Calculated properties

gaseous AlH2(NHtBu), name: (tert-butylamido)dihydridoaluminium
functional: binary-encounter-Bethe (BEB) theory on Hartree-Fock orbitals with an ωB97M-V threshold
remark: not checked against measurements
peak total electron-impact ionisation cross-section: 16.5 Å²
electron energy at the ionization cross section maximum: 72 eV

the gas-phase reaction AlH3(NMe3) → AlH(NMe3) + H2
functional: ωB97M-V//PBE0-D3(BJ)
remark: not checked against measurements
ΔH$_{rxn}$ at 298 K: 187.2 kJ mol⁻¹
reaction Gibbs energy, Δ$_{r}$G, at T = 298 K and p = 1 bar: 147 kJ mol⁻¹
reaction Gibbs energy, Δ$_{r}$G, at T = 500 K and p = 1 bar: 119 kJ mol⁻¹
reaction Gibbs energy, Δ$_{r}$G, at T = 700 K and p = 1 bar: 91 kJ mol⁻¹

H/Si(100)-(2×1) (1 ML, one H per dimer atom), S atom (in F2S; bonded to 2 F, and to 2 Si of the surface) of reacted SF4 (split into F2S (on Si) and 2 × F (on Si)), adsorbed at an areal density of 0.85/nm²
functional: r2SCAN+rVV10
remark: other products may be lower
r(S-F): 1.76 Å
shortest adsorbate–surface S–Si distance: 2.28 Å
longest S–Si(surf) bond length: 2.29 Å
height relative to the topmost heavy atom of the surface before adsorption: -1.8 Å

the gas-phase dissociation SiMe(OSiH3) → SiMe + SiH3O
functional: PBE0-D3(BJ)//ωB97X-D3(BJ)
remark: not checked against measurements
BDE at 0 K: 5.17 eV

the bcc Mo(110) / bcc W(110) junction, the lowest in energy of 3 small samples, listed from the bottom up, strained by up to 0.3%, close-packed rows parallel, with about 50% of the atoms exchanged at random between the two interfacial planes
functional: RPBE
remark: the same calculation in r2SCAN missed its lab check; the mixing is imposed, and needn't be stable
work of adhesion (WoA) at the bottom Mo/top W interface, incl. demixing energy: 5.78 J/m^2

gaseous Ta(OEt), name: ethoxotantalum
functional: CCSD(T)//ωB97X-D3(BJ)
remark: not checked against measurements
vertical detachment energy (VDE) of the anion: 0.45 eV

gas-phase dissociative ionization e⁻ + GeCl3(NMe2) → GeCl2(NMe2)⁺ + Cl + 2 e⁻
functional: B2GP-PLYP-D3(BJ)//ωB97X-D3(BJ)
remark: not checked against measurements
thermodynamic threshold (T = 0 K): 11.05 eV

gas-phase dissociation GaHEt → GaH + C2H5
functional: PBE0-D3(BJ)//ωB97X-D3(BJ)
remark: not checked against measurements
BDE at 0 K: 1.30 eV

orthorhombic NiLuSi$_{2}$ (space group Cmcm, no. 63), relaxed using the r2SCAN functional, a the shortest axis and b the longest
functional: r2SCAN + Boltzmann transport with a constant mean free path
remark: this method missed its lab check
Hall carrier density at 295 K from the absolute value of the average Hall coefficient: 3.55 ×10²² cm⁻³
Hall mobility at 295 K normalized to a 1 nm mean free path: 1.24 cm² V⁻¹ s⁻¹

Si$_{0.5}$Ge$_{0.5}$(100) 2×1 with a single F bonded to each dimer atom, etch step (*Ge)2(*GeF)SiF + HF(g) → (*Ge)2SiF2 + *GeHF (HF breaking the Si-Ge dimer bond), initial bond lengths at one Si site: Si–F 1.59 Å, Si–Ge 2.38, 2.39, 2.46 Å, cell area 1.22 nm²
functional: rev-vdW-DF2//r2SCAN+rVV10
remark: not checked against measurements; one random arrangement of the alloy
adsorption energy E$_{ads}$ prior to reaction, with negative values for exothermic adsorption: -0.35 eV
reaction energy with the separated reactants as the zero of energy: -1.49 eV

fluorinated ($\bar{1}$11)-oriented slab of monoclinic ZrO$_{2}$ with 18.0 × 10¹⁴ fluorine atoms per cm², ligand transfer F* + Hacac → acac* + HF, which hands acac to a top Zr atom (originally bonded to 5 F and 3 O), 1.33 nm² surface cell
functional: HSE06-D3(BJ)//r2SCAN+rVV10
remark: r2SCAN+rVV10 missed its lab check on barriers; other bonds change too; the barrier may be largely the molecule's release from another site; the starting site has a lower form; the surface is metastable, as it has a lower form
reverse activation barrier relative to the adsorbed products: 0.67 eV
overall barrier including desorption (largest rise from any state to a later one): 1.07 eV

hydrogen interstitial defect in amorphous In-Ga-Zn oxide of metal composition In:Ga:Zn = 2:1:3, realization no. 2 of the 162-atom cell
functional: HISS + transition-state theory with r2SCAN prefactors
remark: a learned potential made the glass; the activation energy is too high, to judge by measurements
log₁₀(D / cm² s⁻¹) in charge state +1 at 100 °C: -16.3
log₁₀(D / cm² s⁻¹) in charge state +1 at 200 °C: -13.0
log₁₀(D / cm² s⁻¹) in charge state +1 at 300 °C: -10.9
log₁₀(D / cm² s⁻¹) in charge state +1 at 400 °C: -9.5

an O vacancy near the interface of amorphous SiO2 on amorphous InGaZnO4 (model 2), 5.4 Å into the amorphous SiO2 from interface 1, total charge 0, reaction: Si-Si + HCl → Si-Cl + H-Si
functional: HSE06
remark: one path at one site in one model; may include a change elsewhere in the stack; not checked against measurements
forward energy barrier: 1.77 eV
reverse energy barrier: 1.50 eV
energy difference between final and initial states, E$_{f}$ − E$_{i}$: 0.27 eV

aqueous Si-O scission with H$_{3}$PO$_{4}$ as the etching species (Si(OH)$_{3}$-OGe(OH)$_{3}$ cluster for SiGe oxide), with 3 extra explicit water molecules and 1 M etchant, via an associative route
functional: ωB97M-V/SMD//B3LYP-D4
remark: this method missed its lab check
effective activation Gibbs energy at 25 °C (maximum rise above the lowest preceding minimum, reactants included): 61.6 kJ mol⁻¹
log10 of the pseudo-first-order Eyring rate constant per bond in s⁻¹ at 25 °C and 1 mol/L etchant: 2.0
log k$_{2}$ (Eyring, per bond, k$_{2}$ in M⁻¹ s⁻¹, 25 °C, infinite dilution): 2.0

an isolated pair of neutral In and Au atoms, lowest electronic state found, head-on collision, by centre-of-mass energy
functional: scalar-relativistic Hartree-Fock
remark: not checked against measurements
turning-point distance for a collision energy of 1 eV: 2.122 Å
turning-point distance for a collision energy of 3 eV: 2.001 Å
turning-point distance for a collision energy of 10 eV: 1.794 Å
turning-point distance for a collision energy of 30 eV: 1.559 Å
turning-point distance for a collision energy of 100 eV: 1.278 Å
turning-point distance for a collision energy of 300 eV: 1.016 Å

MoHCp2 adsorbed on Mo(110)
functional: optB88-vdW//rev-vdW-DF2
remark: the same calculation in rev-vdW-DF2 missed its lab check
formation energy referenced to solid Mo and gas-phase CH$_{4}$ and H$_{2}$: 7.85 eV

amorphous InGaZnO4, Ga atom (bonded to 4 O; 3.92 Å from the defect) at interstitial H (charge -1; as a hydroxyl; nearest metals Ga at 2.4 Å, Ga at 2.6 Å, Zn at 2.9 Å, In at 2.9 Å and Zn at 3.0 Å)
functional: r²SCAN
remark: such values missed their lab check; a learned potential made the glass; it may ionize in a larger cell; metals trap two of the electrons, and in HSE06 such forms are almost never as stable as charge +1; includes a lasting rearrangement of the glass
quadrupole interaction constant C_Q of the ⁷¹Ga nucleus: 13.5 MHz
η$_{Q}$: 0.56

the gas-phase reaction PMe2(vinyl) → PMe2 + vinyl
functional: a collision-limit estimate on ωB97M(2)//PBE0-D3(BJ)
remark: not checked against measurements
log10 of an upper bound on the high-pressure rate constant in s⁻¹ at 200 °C: -19.7
log10 of an upper bound on the high-pressure rate constant in s⁻¹ at 300 °C: -12.9
log10 of an upper bound on the high-pressure rate constant in s⁻¹ at 400 °C: -8.2

low quartz (SiO$_{2}$), Ag-for-Si substitution, energetically preferred configuration in each charge state
functional: DD-r2SCAN
remark: depends on the cell's size; not checked against measurements
minimum eigenvalue of the elastic dipole tensor P(q = -1), electron chemical potential at the VBM (positive for a defect that expands the host): 2.7 eV
P$_{2}$ (principal elastic dipole components ordered P$_{1}$ ≤ P$_{2}$ ≤ P$_{3}$, positive = expansive), q = -1, E$_{F}$ = E$_{VBM}$: 2.9 eV
maximum principal elastic dipole, charge -1, E$_{F}$ − E$_{VBM}$ = 0 (positive for expansion): 18.1 eV

O vacancy near the interface of Hf$_{0.5}$Zr$_{0.5}$O$_{2}$/SiO$_{2}$ on the (001) surface of Si, 0.1 Å into the amorphous SiO2 from interface 2, the first interface of SiO2 with Hf0.5Zr0.5O2, total charge +2, reaction: H in the O vacancy + H on a nearby anion → the vacancy + H2
functional: r²SCAN
remark: one path at one site in one model; not checked against measurements
forward energy barrier: 0.35 eV
reverse energy barrier: 1.23 eV
energy difference between final and initial states, E$_{f}$ − E$_{i}$: -0.88 eV

the gas-phase reaction B(allyl)Me2 → BMe2 + allyl
functional: a collision-limit estimate on ωB97M-V//PBE0-D3(BJ)
remark: not checked against measurements
log10 of an upper bound on the high-pressure rate constant in s⁻¹ at 200 °C: -21.9
log10 of an upper bound on the high-pressure rate constant in s⁻¹ at 300 °C: -14.8
log10 of an upper bound on the high-pressure rate constant in s⁻¹ at 400 °C: -9.7

Al on Hf's site in a stack of monoclinic HfO2(001) between TaC(001) electrodes, 2.2 Å from the electrode's outer plane at interface 1, at a site bonded to 1 C + 5 O, 7.5×10¹³ per cm²
functional: LAK
remark: one site in one model; not checked against measurements
formation energy at the electrode's Fermi level, against fcc Al and hcp Hf: 1.14 eV

Cu (space group Fm-3m), W-N pair (W on Cu's site and interstitial N), 108-site supercell, 3.15 Å apart, sharing 3 host neighbours, N beside 6 Cu
functional: r²SCAN
closest N-Cu contact: 1.92 Å

gaseous SiHCl2I⁺, doublet, cation of: dichloroiodosilane
functional: ωB97X-D3(BJ)
lowest Hirshfeld spin population on a single Cl atom: 0.00
highest Hirshfeld atomic spin density on any Cl atom: 0.08
I Hirshfeld spin population: 0.91